First-principles data

[DFT (r2SCAN)] MgMnMo2N4 (P2/c, #13): rms vibrational amplitude of magnesium along a single axis at T = 0 K = 0.047 Å, rms vibrational amplitude of manganese along a single axis at T = 0 K = 0.044 Å, rms vibrational amplitude of molybdenum along a single axis at T = 0 K = 0.027 Å, rms vibrational amplitude of nitrogen along a single axis at T = 0 K = 0.049 Å